Calculated properties

PBEsol on HSE06 geometries run on monoclinic ZrO2 [P21/c], C on O's site next to Y on Zr's site, charge +2, spin 1/2, on the O site with 3 Zr at a mean 2.09 Å, about C1 symmetry, nucleus: O with 4 Zr at 2.13 to 2.32 Å, 2.59 Å from the atom with the most spin finished: isotropic ¹⁷O hyperfine coupling a = -6.25 MHz, axial ¹⁷O hyperfine coupling b (A∥ = a + 2b) = -2.21 MHz, quadrupole coupling eQVzz/h of ¹⁷O = -0.98 MHz, net spin on the atom (in its Voronoi cell) = 0.019 electrons
ωB97M-V/C-PCM//B3LYP-D4 run on Cd-Se bond oxidation in an aqueous medium with Br2 as the oxidizing agent (CdSe represented by a Cd(OH)(H2O)2-SeH cluster), microsolvated by 3 additional H2O, c(etchant) = 1 mol/L, oxidation in multiple steps (remark: this method missed its lab check; the change with temperature is unreliable; rough, as its top isn't a saddle; the metal has fewer neighbors than in many solids, so may react far more easily than its film; the metal may hold too few waters; ωB97M-V's barriers on metals are below measured ones) finished: log10 of the Eyring rate per bond in s⁻¹ (80 °C, 1 mol/L of etchant) = 11.3
r2SCAN+rVV10//rev-vdW-DF2 run on the reaction 6 Ni(s) + Si2H6(g) → 2 Ni3Si(s) + 3 H2(g) (remark: not checked against measurements) finished: electronic reaction energy = -4.04 eV, reaction free energy with each gas at 1 bar (200 °C) = -5.07 eV, reaction free energy with each gas at 1 bar (300 °C) = -5.26 eV, reaction free energy with each gas at 1 bar (400 °C) = -5.46 eV
HISS run on O vacancy plus 2 F close to the interface between SiO2 and 4H-polytype SiC(11-20), 0.6 Å deep in a-SiO2, measured from interface 1 (remark: one site in one model; not checked against measurements) finished: binding energy (positive if bound) relative to 2 free F atoms (charge 0 before and after) = 9.24 eV, binding energy (positive if bound) relative to 2 free F atoms (Fermi level at the VBM of 4H-SiC) = 8.58 eV, binding energy (positive if bound) relative to 2 free F atoms (Fermi level at mid-gap of 4H-SiC) = 9.24 eV, binding energy (positive if bound) relative to 2 free F atoms (Fermi level at the CBM of 4H-SiC) = 9.24 eV
TASK run on an O vacancy with added N near the interface of amorphous Al2O3 on amorphous InGaZn4O7, 0.2 Å into the amorphous Al2O3 from interface 1 (remark: one site in one model; one charge is only metastable; the glass itself may hold the carrier; the passivant doesn't stay bonded at the defect; the defect moves or rebonds away from this site; includes a wider rearrangement of the stack; an unsure charge correction; the same calculation in HSE06 missed its lab check) finished: transition level above valence band of amorphous InGaZn4O7 (+5/+4) = -0.04 eV
HSE06 on r2SCAN geometries run on a-InGaZnO (In:Ga:Zn = 5:1:6), O atom (bonded to 1 In and 2 Zn; 2.44 Å from the defect) at interstitial H (charge +1; as a hydroxyl; nearest metals In at 2.6 Å, In at 2.6 Å, Zn at 2.7 Å, Zn at 2.7 Å and In at 3.0 Å) (remark: such values missed their lab check; a learned potential made the glass) finished: quadrupole coupling C_Q of ¹⁷O = -2.66 MHz
PBEsol + harmonic transition-state theory on rescaled r2SCAN geometries and vibrations run on WC [P-6m2, #187], diffusion of interstitial N, ground state N on an C site with that C atom ejected, along the fastest direction, nearly isotropic (remark: not checked against measurements; a lower path may have been missed; most of the impurity would be trapped at vacancies, so a measured diffusivity would be lower) finished: log10 of the diffusivity in m²/s (100 °C) = -37.4, log10 of the diffusivity in m²/s (400 °C) = -23.2, log10 of the diffusivity in m²/s (800 °C) = -16.5, activation energy of diffusion (Arrhenius slope at 400 °C) = 2.38 eV, log10 of the diffusion prefactor D0 in m²/s (400 °C) = -5.3
BEEF-vdW on rev-vdW-DF2 geometries run on bare m-HfO2(001) surface, ordered monolayer of the thiol C6HF5S (R-SH → RS* + H*, R = pentafluorophenyl, H* on a surface anion), surface density 3.79 molecules per nm², 2 in each cell (remark: not checked against measurements; the surface may rebuild to a lower form) finished: reaction energy per molecule (from the uncoated surface and the gas, negative if favourable) = -1.17 eV
r2SCAN run on interstitial Zn in amorphous SiBCN containing 8% H, charge 0 e, most stable site in each amorphous cell, cell-averaged (remark: this method missed its lab check; the glass is a bond-switching model; the guest binds to a flaw of the glass in some cells) finished: distance from Zn to its nearest atom = 1.93 Å
r2SCAN run on amorphous In-Ga-O with In:Ga = 1:1, O atom (bonded to 1 In and 2 Ga; 2.96 Å from the defect) at interstitial H (charge +1; as a hydroxyl; nearest metals In at 2.4 Å, Ga at 2.4 Å, Ga at 2.5 Å, In at 2.6 Å and In at 3.8 Å) (remark: not checked against measurements; a learned potential made the glass; without the cell's charged background, about 0.2 eV higher per unit of positive charge; with the core hole its sign may differ) finished: initial-state O 1s binding-energy shift (relative to its element's mean in the defect-free film) = 0.73 eV, initial-state O 1s binding-energy shift (relative to the same atom without the defect) = 0.24 eV
binary-encounter-Bethe (BEB) theory on G0W0 levels//ωB97X-D3(BJ) run on gaseous ZnMe(iPr), name: isopropyl(methyl)zinc (remark: not checked against measurements) finished: total electron-impact ionization cross section at 70 eV = 15.5 Å², total electron-impact ionization cross section at 100 eV = 15.2 Å², total electron-impact ionization cross section at 200 eV = 12.4 Å², total electron-impact ionization cross section at 500 eV = 7.64 Å², total electron-impact ionization cross section at 1000 eV = 4.77 Å²
RPBE//rev-vdW-DF2 run on Ru(CH2CHCHCH2)(PhEt) adsorbed on Ru(10-15) precovered with 5.9 NH per nm², 1.69 nm² cell, PhEt: ethylbenzene (remark: the same calculation in rev-vdW-DF2 missed its lab check on clean surfaces; the layer rearranges into a higher form than its reference, and a lower one may exist; the search may have missed a lower arrangement of the layer) finished: adsorption energy (negative if bound) = 0.21 eV, change in adsorption energy from the clean surface (positive if weaker) = 1.97 eV